Calculated properties

[BEEF-vdW] Cu2In3 [P-3m1]: lowest Γ-point phonon frequency excluding acoustic modes (imaginary reported as negative) = 61.68 cm⁻¹
[DFT-PBEsol] hcp Ag, +2% isotropic strain within the (11-20) plane: lowest Γ-point phonon frequency excluding acoustic modes (imaginary reported as negative) = 57.81 cm⁻¹
[DFT-r2SCAN] Pb2AlNbO6 [#225], +2.4% shear deformation between [001] and [110]: lowest Γ-point phonon frequency excluding acoustic modes (imaginary reported as negative) = -35.56 cm⁻¹, mean high-frequency relative permittivity = 6.135, orientationally averaged refractive index in the long-wavelength limit = 2.477
[DFT-PBEsol] Li9NS3 [#221]: lowest Γ-point phonon frequency excluding acoustic modes (imaginary reported as negative) = 179.0 cm⁻¹, orientation-averaged phonon thermal conductivity at 300 K = 3.778 W/mK, average lattice thermal conductivity of the isotopically pure crystal at 300 K = 3.801 W/mK
[DFT-PBEsol] Ti3ReNi2 [#123], +3% axial strain along [100] at fixed cross-section: lowest Γ-point phonon frequency excluding acoustic modes (imaginary reported as negative) = 94.33 cm⁻¹
[DFT-r2SCAN] SnPbGe3Si3 [#6]: lowest Γ-point phonon frequency excluding acoustic modes (imaginary reported as negative) = 43.65 cm⁻¹
[DFT-PBEsol] In3Al2AsSb4 [#160], -1.5% (0001) biaxial strain, out-of-plane dimension fixed: lowest Γ-point phonon frequency excluding acoustic modes (imaginary reported as negative) = 25.55 cm⁻¹
[DFT (LDA)] Tl2GeS [I-42d]: lowest Γ-point phonon frequency excluding acoustic modes (imaginary reported as negative) = 26.73 cm⁻¹
[SevenNet-l3i5 (machine-learned potential)] GaBiSe4 [Cmmm]: lowest Γ-point phonon frequency excluding acoustic modes (imaginary reported as negative) = -54.39 cm⁻¹
[DFT-r2SCAN] SrGa4O7 [C2/c], +0.8% uniaxial strain along [001]: lowest Γ-point phonon frequency excluding acoustic modes (imaginary reported as negative) = 75.39 cm⁻¹
[DFT-HSE06] Ni2CuAl3 [#65]: lowest Γ-point phonon frequency excluding acoustic modes (imaginary reported as negative) = 78.03 cm⁻¹
[DFT-r2SCAN] Cs3CuF6 [#2], at 2 GPa: lowest Γ-point phonon frequency excluding acoustic modes (imaginary reported as negative) = 35.09 cm⁻¹
[HISS] Al2C [P63/mmc]: lowest Γ-point phonon frequency excluding acoustic modes (imaginary reported as negative) = 92.43 cm⁻¹
[DFT-PBEsol] MgSnO3 [#63]: lowest Γ-point phonon frequency excluding acoustic modes (imaginary reported as negative) = -66.03 cm⁻¹, mean high-frequency relative permittivity = 4.257, orientationally averaged refractive index in the long-wavelength limit = 2.063
[DFT-r2SCAN] In2SnTe [#122]: lowest Γ-point phonon frequency excluding acoustic modes (imaginary reported as negative) = 35.94 cm⁻¹
[DFT-PBEsol] Li2CaMgBr4Cl2 [#1], ε_[010] = -1%, uniaxial: lowest Γ-point phonon frequency excluding acoustic modes (imaginary reported as negative) = 53.79 cm⁻¹, mean high-frequency relative permittivity = 3.345, orientationally averaged refractive index in the long-wavelength limit = 1.829
[HSE06+D3] BeSe [P4/nmm], +1% uniaxial strain along [100], other dimensions held: lowest Γ-point phonon frequency excluding acoustic modes (imaginary reported as negative) = 135.6 cm⁻¹
[HISS] L12 Ni3Sn, ε_[001] = -0.8%, uniaxial: lowest Γ-point phonon frequency excluding acoustic modes (imaginary reported as negative) = 147.5 cm⁻¹
[DFT-PBEsol] TaHfVN3 [P-6]: lowest Γ-point phonon frequency excluding acoustic modes (imaginary reported as negative) = 130.6 cm⁻¹, phonon-induced electrical resistivity parallel to the basal plane at 300 K = 48.25 μΩ cm, phonon contribution to the c-axis resistivity at 300 K = 36.20 μΩ cm, electron-phonon coupling constant λ = 0.423, mean free path of electrons at 300 K = 5.463 nm
[DFT-PBEsol] LaYInGa [#99]: lowest Γ-point phonon frequency excluding acoustic modes (imaginary reported as negative) = 81.70 cm⁻¹, phonon-induced electrical resistivity parallel to the basal plane at 300 K = 46.27 μΩ cm, phonon contribution to the c-axis resistivity at 300 K = 61.71 μΩ cm, electron-phonon coupling constant λ = 0.430, mean free path of electrons at 300 K = 4.886 nm
[PET-OMat-S (machine-learned potential)] Sc2RuPt [#123]: lowest Γ-point phonon frequency excluding acoustic modes (imaginary reported as negative) = 118.2 cm⁻¹
[DFT-PBEsol] GaBAsSb [#25] (remark: metallic, and in good metals electrons carry most of the heat; the lattice part leaves out scattering by electrons, so may be too high): lowest Γ-point phonon frequency excluding acoustic modes (imaginary reported as negative) = 62.47 cm⁻¹, orientation-averaged phonon thermal conductivity at 300 K = 35.49 W/mK, average lattice thermal conductivity of the isotopically pure crystal at 300 K = 36.65 W/mK
[DFT (LDA)] VMnGa [#107], ε_[001] = -1.5%, uniaxial: lowest Γ-point phonon frequency excluding acoustic modes (imaginary reported as negative) = 196.1 cm⁻¹
[DFT-r2SCAN] B8 BaO, +2% isotropic strain within the (10-10) plane: lowest Γ-point phonon frequency excluding acoustic modes (imaginary reported as negative) = 73.99 cm⁻¹, orientation-averaged phonon thermal conductivity at 300 K = 3.417 W/mK, in-plane (⊥ c) lattice thermal conductivity at 300 K = 3.290 W/mK, κL along the c axis at 300 K = 3.669 W/mK, average lattice thermal conductivity of the isotopically pure crystal at 300 K = 3.422 W/mK; vs expt.: unstrained BaO (Fm-3m): thermal conductivity 3 W/(m K) (ceramic, 298 K)